Simulation summary

formula  symmetry  system  functional  result
O$_{6}$Sc$_{2}$SiZn  #146  -  PBEsol  minimum optical phonon frequency ω$_{min}$ at the Γ point (imaginary modes negative) 72.21 cm-1; orientationally averaged electronic relative permittivity ε$_{r}$,∞ 4.339; direction-averaged n(0) 2.083; birefringence (n$_{e}$ − n$_{o}$) -0.062
CrZn$_{3}$Zr$_{2}$  #166  -  optB86b-vdW  electronic density of states near the Fermi level (within about 0.4 eV) 0.964 states/eV per atom; largest atomic spin magnetic moment 1.844 μ_B
Heusler AlPd$_{2}$Zr  -  +3% biaxial strain in the (001) plane  HSE06  atomic volume 16.8 Å^3/atom
GdNi$_{4}$Sn  #65  -  PET-OMat-S (machine-learned potential)  bulk modulus B$_{0}$ 127 GPa